Simulation summary

- SiTeZr [P4/nmm]: r2SCAN+rVV10 field gradient Vzz (Zr) 2.23 ×10²¹ V/m², field gradient's asymmetry (Zr) 0.00, quadrupole coupling size (Zr) 9.51 MHz, highest NQR line (Zr) 2.85 MHz, field gradient Vzz (Si) -6.08 ×10²¹ V/m², field gradient's asymmetry (Si) 0.00